Calculated properties

unimolecular rate theory on PBE0-D3(BJ) predicts that gaseous WO2Cl2 (10 Pa partial pressure, N2 buffer gas at 100 Pa) (remark: the same calculation in ωB97M-V missed its lab check on main-group rates) has a log10 of an upper bound on the total one-step unimolecular decomposition rate in s⁻¹ (100 °C) of -45.1, a log10 of an upper bound on the total one-step unimolecular decomposition rate in s⁻¹ (200 °C) of -32.3, a log10 of an upper bound on the total one-step unimolecular decomposition rate in s⁻¹ (300 °C) of -24.1 and a log10 of an upper bound on the total one-step unimolecular decomposition rate in s⁻¹ (400 °C) of -18.4. unimolecular rate theory on PBE0-D3(BJ) predicts that gaseous CH3NCNCH3 (10 Pa partial pressure, N2 buffer gas at 100 Pa) (remark: the same calculation in ωB97M-V missed its lab check on main-group rates; faster routes may be missing) has a log10 of an upper bound on the total one-step unimolecular decomposition rate in s⁻¹ (100 °C) of -22.6, a log10 of an upper bound on the total one-step unimolecular decomposition rate in s⁻¹ (200 °C) of -14.0, a log10 of an upper bound on the total one-step unimolecular decomposition rate in s⁻¹ (300 °C) of -8.3, a log10 of an upper bound on the total one-step unimolecular decomposition rate in s⁻¹ (400 °C) of -4.4 and a temperature at which an upper bound on the total one-step unimolecular decomposition rate reaches 0.01 s⁻¹ of 485 °C. unimolecular rate theory on ωB97M(2)//PBE0-D3(BJ) gives gaseous Hacac (10 Pa in 100 Pa of N2, Hacac: acetylacetone (enol)) (remark: the same calculation in ωB97M-V missed its lab check on main-group rates; faster routes may be missing) a log10 of an upper bound on the total one-step unimolecular decomposition rate in s⁻¹ (100 °C) of -34.4, a log10 of an upper bound on the total one-step unimolecular decomposition rate in s⁻¹ (200 °C) of -23.2, a log10 of an upper bound on the total one-step unimolecular decomposition rate in s⁻¹ (300 °C) of -15.9, a log10 of an upper bound on the total one-step unimolecular decomposition rate in s⁻¹ (400 °C) of -10.8 and a temperature at which an upper bound on the total one-step unimolecular decomposition rate reaches 0.01 s⁻¹ of 685 °C. unimolecular rate theory on PBE0-D3(BJ) predicts that gaseous Al(hfac)I2 (10 Pa in 100 Pa of N2, hfac: hexafluoroacetylacetonate) (remark: the same calculation in ωB97M-V missed its lab check on main-group rates) has a log10 of an upper bound on the total one-step unimolecular decomposition rate in s⁻¹ (100 °C) of -22.1, a log10 of an upper bound on the total one-step unimolecular decomposition rate in s⁻¹ (200 °C) of -13.9, a log10 of an upper bound on the total one-step unimolecular decomposition rate in s⁻¹ (300 °C) of -8.5, a log10 of an upper bound on the total one-step unimolecular decomposition rate in s⁻¹ (400 °C) of -4.7 and a temperature at which an upper bound on the total one-step unimolecular decomposition rate reaches 0.01 s⁻¹ of 500 °C. unimolecular rate theory on ωB97M(2)//PBE0-D3(BJ) gives gaseous CH3CH(CH3)CH3 (10 Pa partial pressure, N2 buffer gas at 100 Pa) (remark: the same calculation in ωB97M-V missed its lab check on main-group rates; faster routes may be missing) a log10 of an upper bound on the total one-step unimolecular decomposition rate in s⁻¹ (100 °C) of -32.5, a log10 of an upper bound on the total one-step unimolecular decomposition rate in s⁻¹ (200 °C) of -21.4, a log10 of an upper bound on the total one-step unimolecular decomposition rate in s⁻¹ (300 °C) of -14.2, a log10 of an upper bound on the total one-step unimolecular decomposition rate in s⁻¹ (400 °C) of -9.2 and a temperature at which an upper bound on the total one-step unimolecular decomposition rate reaches 0.01 s⁻¹ of 625 °C. unimolecular rate theory on ωB97M(2)//PBE0-D3(BJ) gives gaseous Al(Me-amd)(CH3)2 (10 Pa in 100 Pa of N2, Me-amd: N,N'-dimethylacetamidinate) (remark: the same calculation in ωB97M-V missed its lab check on main-group rates) a log10 of an upper bound on the total one-step unimolecular decomposition rate in s⁻¹ (100 °C) of -22.3, a log10 of an upper bound on the total one-step unimolecular decomposition rate in s⁻¹ (200 °C) of -14.5, a log10 of an upper bound on the total one-step unimolecular decomposition rate in s⁻¹ (300 °C) of -8.9, a log10 of an upper bound on the total one-step unimolecular decomposition rate in s⁻¹ (400 °C) of -4.7 and a temperature at which an upper bound on the total one-step unimolecular decomposition rate reaches 0.01 s⁻¹ of 485 °C. unimolecular rate theory on r2SCAN-D4//PBE0-D3(BJ) predicts that gaseous Ru(C6H6)(tmm) (10 Pa in 100 Pa of N2, tmm: trimethylenemethane) (remark: the same calculation in ωB97M-V missed its lab check on main-group rates) has a log10 of an upper bound on the total one-step unimolecular decomposition rate in s⁻¹ (100 °C) of -22.6, a log10 of an upper bound on the total one-step unimolecular decomposition rate in s⁻¹ (200 °C) of -13.9, a log10 of an upper bound on the total one-step unimolecular decomposition rate in s⁻¹ (300 °C) of -8.2, a log10 of an upper bound on the total one-step unimolecular decomposition rate in s⁻¹ (400 °C) of -4.2 and a temperature at which an upper bound on the total one-step unimolecular decomposition rate reaches 0.01 s⁻¹ of 475 °C. unimolecular rate theory on ωB97M-V//PBE0-D3(BJ) predicts that gaseous SiCl2 (10 Pa partial pressure, N2 buffer gas at 100 Pa) (remark: this method missed its lab check on main-group rates) has a log10 of an upper bound on the total one-step unimolecular decomposition rate in s⁻¹ (100 °C) of -51.5, a log10 of an upper bound on the total one-step unimolecular decomposition rate in s⁻¹ (200 °C) of -38.6, a log10 of an upper bound on the total one-step unimolecular decomposition rate in s⁻¹ (300 °C) of -30.2 and a log10 of an upper bound on the total one-step unimolecular decomposition rate in s⁻¹ (400 °C) of -24.3.